## [MoO2(C2HO4)2(C2H2O4)] in water, distorted octahedral, singlet, ligand bound by 4 carboxyl O, protonated at carboxyl O ×4; ligand, in any protonation state: oxalate
ωB97M-V/SMD//B3LYP-D4 with no outer waters results
WBI_min(Mo–O_carboxyl): 0.19
maximum bond order (Wiberg) between Mo and a coordinated carboxyl O: 0.55
min. WBI(Mo=O): 1.84
largest Wiberg bond order between Mo and an oxo ligand: 1.87